Simulation summary

With AMSET (r2SCAN's bands fitted to HSE06's, with spin-orbit coupling), we obtain for sphalerite-type CdTe (temperature: 300, bands: hse06, carriers: electrons, doping: 19) a Seebeck coefficient calculated with AMSET at 300 K and an electron concentration of 10¹⁹ cm⁻³ of -74 uV/K, an AMSET power factor at 300 K and optimal electron doping of 6.4 μW/(cm K²) and a maximum figure of merit zT under electron doping at 300 K using an assumed lattice thermal conductivity of 0.16.